Calculated properties

According to r²SCAN, the Ho-In compound HoIn₃ (Pm-3m) has an interband ε2 (3 eV) of 10 and an interband ε2 (5 eV) of 7.1.
At the r²SCAN level, strontium cobalt germanide (SrCo₄Ge₆) (I-42m) shows an interband ε2 (3 eV) of 19 and an interband ε2 (5 eV) of 11.
According to r²SCAN, MgRuSi (I4mm) has an interband ε2 (0.5 eV) of 0.00, an interband ε2 (0.75 eV) of 0.06, an interband ε2 (1 eV) of 2.7, an interband ε2 (1.25 eV) of 7.8, an interband ε2 (1.5 eV) of 16 and an interband ε2 (2 eV) of 21.
According to r²SCAN, ZrRh6Zn5 (Cmmm) has an interband ε2 (3 eV) of 15 and an interband ε2 (5 eV) of 8.3.
According to r²SCAN, Mg2CuGa (P21/m) has an interband ε2 (3 eV) of 12 and an interband ε2 (5 eV) of 3.2.
According to r²SCAN, HfZrMo (I4mm) has an interband ε2 (0.5 eV) of 58, an interband ε2 (0.75 eV) of 64, an interband ε2 (1 eV) of 38, an interband ε2 (1.25 eV) of 26, an interband ε2 (1.5 eV) of 21 and an interband ε2 (2 eV) of 17.
At the r²SCAN level, scandium zirconium tantalum carbide (ScZrTa₂C₄) (I4/mmm) shows an interband ε2 (0.5 eV) of 13, an interband ε2 (0.75 eV) of 8.1, an interband ε2 (1 eV) of 6.7, an interband ε2 (1.25 eV) of 8.8, an interband ε2 (1.5 eV) of 9.6 and an interband ε2 (2 eV) of 12.
According to r²SCAN, strontium silver oxide (Sr₂AgO₃) (Immm) has an interband ε2 (3 eV) of 1.2 and an interband ε2 (5 eV) of 2.3.
At the r²SCAN level, the Hf-Zr-Zn compound HfZr₄Zn₃ (P4/mmm) shows an interband ε2 (3 eV) of 16 and an interband ε2 (5 eV) of 8.7.
According to r²SCAN, calcium palladium tin phosphide (CaPd₄SnP₂) (P4/mmm) has an interband ε2 (3 eV) of 9.4 and an interband ε2 (5 eV) of 5.6.
According to r²SCAN, Hf2BBi (P63/mmc) has an interband ε2 (0.5 eV) of 28, an interband ε2 (0.75 eV) of 26, an interband ε2 (1 eV) of 24, an interband ε2 (1.25 eV) of 25, an interband ε2 (1.5 eV) of 28 and an interband ε2 (2 eV) of 23.
According to r²SCAN, the Mg-In-Bi compound MgIn₉Bi₂ (P4/mmm) has an interband ε2 (3 eV) of 7.3 and an interband ε2 (5 eV) of 1.5.
At the r²SCAN level, MnAuAl2 (P4/mmm) shows an interband ε2 (3 eV) of 11 and an interband ε2 (5 eV) of 9.6.
According to r²SCAN, Mg7Au2In (I4/mmm) has an interband ε2 (3 eV) of 7.9 and an interband ε2 (5 eV) of 1.8.
At the r²SCAN level, the Ba-Ir-Sn compound BaIr₃Sn₂ (P6/mmm) shows an interband ε2 (3 eV) of 8.5 and an interband ε2 (5 eV) of 6.3.
At the r²SCAN level, the Ca-Pd-Ga compound CaPd₂Ga (R-3m) shows an interband ε2 (3 eV) of 5.5 and an interband ε2 (5 eV) of 4.5.